Simulation summary

an O vacancy holding one H in amorphous SnO2, mean over sites by HSE06 (relaxed in HSE06) (remark: a learned potential made the glass; not checked against measurements; leaves out levels buried in the valence band, so may be too shallow; some of its traps are shallow in r2SCAN, and may ionise in a larger cell) => filled Kohn-Sham defect level relative to the conduction band minimum, charge -1 -0.80 eV
interstitial hydrogen in amorphous indium tungsten oxide (In:W = 14:1), averaged over sites by HISS (remark: a learned potential made the glass; not checked against measurements; leaves out levels buried in the valence band, so may be too shallow; some of its traps are shallow in r2SCAN, and may ionise in a larger cell) => filled Kohn–Sham defect state relative to the conduction-band bottom, charge -1, hydroxyl neighbouring two trapped electrons -1.01 eV